beta-Pd3Mg (Pm-3m) by PBE (remark: doubtful) -> mean magnitude of the group velocity on the Fermi surface 3.486 10⁵ m/s
NaCl-type thulium arsenide by LDA -> mean magnitude of the group velocity on the Fermi surface 1.455 10⁵ m/s, spin polarization around the Fermi energy -84.70 %, maximum site-projected spin moment 1.592 Bohr magnetons
ZnCu2Ni (P4/mmm), under uniaxial strain of +1.5% in the [001] direction by r2SCAN (remark: doubtful) -> mean magnitude of the group velocity on the Fermi surface 6.386 10⁵ m/s
InBP2 (P-6m2) by LDA -> mean magnitude of the group velocity on the Fermi surface 3.320 10⁵ m/s
CaBi2Pb (P4/mmm) by WC (remark: doubtful) -> mean magnitude of the group velocity on the Fermi surface 6.820 10⁵ m/s
ordered Hf0.5Zr0.5N (P-6m2), uniaxial [1-100] strain of +1%, laterally clamped by optB86b-vdW (remark: doubtful) -> mean magnitude of the group velocity on the Fermi surface 4.597 10⁵ m/s
Ru2NbTi (Fm-3m) by PBEsol -> mean magnitude of the group velocity on the Fermi surface 3.422 10⁵ m/s
simple cubic bismuth by AM05+SOC (remark: doubtful) -> mean magnitude of the group velocity on the Fermi surface 13.28 10⁵ m/s
AlBAsSb (R3m) by LDA (remark: doubtful) -> mean magnitude of the group velocity on the Fermi surface 9.548 10⁵ m/s
L11 CuNi (R-3m), -2% (0001) biaxial strain by WC -> mean magnitude of the group velocity on the Fermi surface 3.799 10⁵ m/s, maximum site-projected spin moment 0.000 Bohr magnetons
GaInNSb (P3m1), -3% (0001) biaxial strain by PBEsol (remark: doubtful) -> mean magnitude of the group velocity on the Fermi surface 5.012 10⁵ m/s, strain energy per atom 14.36 meV atom⁻¹
CoPtTi2 (P4/mmm) by PBE (remark: doubtful) -> mean magnitude of the group velocity on the Fermi surface 3.038 10⁵ m/s
TeSe3 (P4/mmm), under uniaxial strain of -0.8% in the [001] direction by PBEsol -> mean magnitude of the group velocity on the Fermi surface 12.83 10⁵ m/s, strain energy per atom 0.934 meV atom⁻¹, uniaxial stress (+ tensile, − compressive) -1.197 GPa
YSc (R-3m) by PBE -> mean magnitude of the group velocity on the Fermi surface 2.630 10⁵ m/s
NiSc (Pm-3m) by r2SCAN -> mean magnitude of the group velocity on the Fermi surface 6.517 10⁵ m/s
selenium (C2/m) by LDA -> mean magnitude of the group velocity on the Fermi surface 6.017 10⁵ m/s